In2SbSe [P4/mmm], (110) slab, 14.8-Å-thick slab by hybrid DFT (HSE06) -> calculated band gap 0.0 eV
barium zinc oxide [Pna21], (110) slab, 9.6-Å-thick slab by HSE12 -> calculated band gap 2.9 eV
CaPdAuGa2 [P4/nmm], (100) slab, 8.4-Å-thick slab by MS0 -> calculated band gap 0.0 eV
Tl2HfBr2I4 [C2/m] by hybrid DFT (HSE06) -> calculated band gap 3.1 eV
CaMgMo2O8 [P2] by DFT (LDA) -> calculated band gap 2.6 eV
Zn3AlGa4 [R-3m] by hybrid DFT (HSE06) -> calculated band gap 0.0 eV
YCo2Zn [R3m], (11-20) slab, 6.0-Å-thick slab by hybrid DFT (HSE06) -> calculated band gap 0.0 eV
MoRu2 [P63/mmc] by hybrid DFT (HSE06) -> calculated band gap 0.0 eV
WTiSiC3 [P3m1], (11-20) surface, 9.5 Å film by hybrid DFT (HSE06) -> calculated band gap 0.0 eV
SrAu3Sn2 [C2/m], (001) slab, 13.2-Å-thick slab by HISS -> calculated band gap 0.0 eV
Ba3LaIn4 [P4/mmm] by HSEsol -> calculated band gap 0.0 eV
Hf2Zr2TiSe10 [Cm], sheet, 2 layers by HSE06+D3 -> calculated band gap 0.9 eV
PuRu [Pm-3m], (110) surface, 11.7 Å film by WC (remark: doubtful) -> calculated band gap 0.0 eV
Y6ZnSe5 [C2/m], (010) slab, 12.1-Å-thick slab by r2SCAN+SOC -> calculated band gap 0.0 eV
HfNbN [P4/nmm] by DFT (r2SCAN) -> calculated band gap 0.0 eV
hafnium(III) nitride, (11-20) slab, thickness ≈ 8 Å, Ti substituted for the outermost Hf by HSE12 -> calculated band gap 0.0 eV